DFT results

| formula | symmetry | functional | remark | result |
|---|---|---|---|---|
| LaY3Ag2 | P4/mmm | rSCAN | - | density of states within about 0.2 eV of the Fermi energy 1.052 states/eV per atom |
| SrPt2Zn3 | P6/mmm | PET-MAD-S 1.6 (machine-learned potential) | - | elastic stiffness c44 60.83 GPa; Voigt-Reuss-Hill Poisson ratio ν_VRH 0.295; polycrystalline longitudinal sound velocity 3.971 km/s; polycrystalline transverse sound velocity 2.140 km/s; elastic Debye temperature θD 269.1 K |
| SrNiRuGe2 | No. 119 | PBEsol+DMFT | - | max. long-lived d moment (PM state) 0.052 μ_B; highest instantaneous on-site magnetic moment of the d electrons 1.444 μ_B; quasiparticle mass enhancement 1/Z 1.124 |
| Cd2Zn2Se3Te | Pm | PET-OMAD-S (machine-learned potential) | without LO-TO splitting | top zone-centre optical mode 208 cm⁻¹ |